Computed values

We ran r2SCAN on Hf$_3$Lu$_4$O$_{12}$ (space group P-1) and found that its B$_0$ is 185 GPa.
We ran rev-vdW-DF2 on Mg3O(OH)4 (space group P-3m1) and found that its average volume per atom is 8.4 Å³/atom.
When Al$_4$Co$_2$Mn (space group I4/mmm) is calculated with r2SCAN, the G is 89 GPa and the E is 217 GPa.
We ran r2SCAN on C15 Rh$_2$Sr and found that its density is 8.56 g/cm3, its E$_{hull}$ (compound itself excluded from the hull) is -57 meV/atom, its energy of cohesion is 4.49 eV/atom and its DOS(E$_F$) is 0.77 per eV per atom. In experiments on it, the density is 8.605 g/cm³ (Cu2Mg type (C15)).
When PrNaTe$_2$ (space group R-3m) is calculated with r2SCAN+rVV10, the G is 20 GPa and the E is 49 GPa.
When CaLi$_2$SiS$_4$ (space group I-42m) is calculated with r2SCAN, the density is 2.26 g/cm3, the E$_{hull}$ (compound itself excluded from the hull) is 9 meV/atom and the energy of cohesion is 4.24 eV/atom.
We ran r2SCAN on a (20-1)-oriented Mo$_2$ScO$_6$ surface (space group P2$_1$/c) and found that its work function is 4.99 eV.
When PdLaSb$_2$ (space group P4/nmm) is calculated with rev-vdW-DF2, the density is 7.95 g/cm3, the E$_{hull}$ (compound itself excluded from the hull) is -13 meV/atom and the DOS(E$_F$) is 0.76 per eV per atom.
We ran r2SCAN on CuNi$_3$ (space group I4/mmm) and found that its calculated band-gap energy is 0.00 eV.
We ran r2SCAN on Co$_6$ZrYB$_4$ (space group P6/mmm) and found that its density is 7.61 g/cm3, its E$_{hull}$ (compound itself excluded from the hull) is 57 meV/atom, its energy of cohesion is 5.67 eV/atom and its DOS(E$_F$) is 0.24 per eV per atom.
We ran r2SCAN on ZrZn$_2$O$_4$ (space group P4$_3$22) and found that its G is 57 GPa and its E is 152 GPa.
We ran r2SCAN on a (10-11)-oriented Be$_2$CaP$_2$ surface (space group P-3m1) and found that its E$_{surf}$ is 0.53 J/m^2.
When PdNi$_7$ (space group Fm-3m) is calculated with r2SCAN, the total magnetic moment per atom is 0.70 μB/atom.
We ran GLLB-SC on Ga$_3$ScS$_6$ (space group R3) and found that its calculated GLLB-SC direct–fundamental gap difference is 0.18 eV.
When ordered Zr$_{0.5}$Ti$_{1.5}$C (space group R-3m) is calculated with r2SCAN, the B$_0$ is 142 GPa.
We ran r2SCAN on KAg9Zn2 (space group I41/amd) and found that its density is 8.26 g/cm3, its E$_{hull}$ (compound itself excluded from the hull) is 32 meV/atom, its energy of cohesion is 2.46 eV/atom and its DOS(E$_F$) is 0.33 per eV per atom.